Simulation summary

formula; space group; case; functional; result
InBi; P-6m2; (11-20) surface, 15.4 Å film; LDA; computed E_gap 0.00 eV
monoclinic GeSi4C2; Cm; neutral silicon vacancy (VSi) (site 1 of 8), supercell size: 42 atoms; GFN1-xTB (tight binding); near-Fermi-level density of states (DOS, window half-width ≈ 0.4 eV) 0.152 states/eV per atom